First-principles data

Formula	Theory	Result
GeS/PtSSe van der Waals heterostructure	r2SCAN+rVV10 with HSE06 band edges	conduction band lineup (GeS measured from PtSSe) 0.712 eV
GaTe/HfNCl van der Waals heterostructure	r2SCAN+rVV10 with HSE06 band edges	conduction band lineup (GaTe measured from HfNCl) 0.621 eV
PdSe2 on PtSe2	r2SCAN+rVV10 with HSE06 band edges	conduction band lineup (PdSe2 measured from PtSe2) 0.371 eV
WSSe/W0.5Mo0.5S2 van der Waals heterostructure	r2SCAN+rVV10 with HSE06 band edges	conduction band lineup (WSSe measured from W0.5Mo0.5S2) 0.646 eV
WSe2/SnS van der Waals heterostructure	r2SCAN+rVV10 with HSE06 band edges	conduction band lineup (WSe2 measured from SnS) -0.529 eV
ZrNBr/ZrSe3 van der Waals heterostructure	r2SCAN+rVV10 with HSE06 band edges	conduction band lineup (ZrNBr measured from ZrSe3) 0.145 eV
In2Se3-oct/InSe van der Waals heterostructure	r2SCAN+rVV10 with HSE06 band edges	conduction band lineup (In2Se3-oct measured from InSe) -1.214 eV
MoS2/ZrS2 van der Waals heterostructure	r2SCAN+rVV10 with HSE06 band edges	conduction band lineup (MoS2 measured from ZrS2) 0.838 eV
WTeSe/HfNBr van der Waals heterostructure	r2SCAN+rVV10 with HSE06 band edges	conduction band lineup (WTeSe measured from HfNBr) 0.139 eV
Cu2WS4/PbFI van der Waals heterostructure	r2SCAN+rVV10 with HSE06 band edges	conduction band lineup (Cu2WS4 measured from PbFI) 0.288 eV
PdS2 on InSe	r2SCAN+rVV10 with HSE06 band edges	conduction band lineup (PdS2 measured from InSe) 0.093 eV
BiOI/HfS2 van der Waals heterostructure	r2SCAN+rVV10 with HSE06 band edges	conduction band lineup (BiOI measured from HfS2) 0.082 eV
CdI2/HfSe2 van der Waals heterostructure	r2SCAN+rVV10 with HSE06 band edges	conduction band lineup (CdI2 measured from HfSe2) 1.186 eV
PtSTe/HfSSe van der Waals heterostructure	r2SCAN+rVV10 with HSE06 band edges	conduction band lineup (PtSTe measured from HfSSe) 0.909 eV
W0.25Mo0.75Te2/MoSTe van der Waals heterostructure	r2SCAN+rVV10 with HSE06 band edges	conduction band lineup (W0.25Mo0.75Te2 measured from MoSTe) -0.381 eV
CdPSe3 on ZrNI	r2SCAN+rVV10 with HSE06 band edges	conduction band lineup (CdPSe3 measured from ZrNI) 0.344 eV